{"compound": "h-boron nitride", "system": "O_N–N_B pair, at the measured lattice, charge 0, spin 1/2, about Cs symmetry, nucleus: B with 1 O at 1.37 Å and 2 N at 1.43 to 1.45 Å, 2.9 Å from the atom with the most spin, mean of 2 alike", "method": "r2SCAN on HSE06 geometries", "remark": "in a test radical the isotropic part was over 25% off the all-electron value", "isotropic component of the boron-11 hyperfine interaction [MHz]": -0.12, "axial part b of the boron-11 hyperfine tensor (where A∥ = a + 2b) [MHz]": 0.66}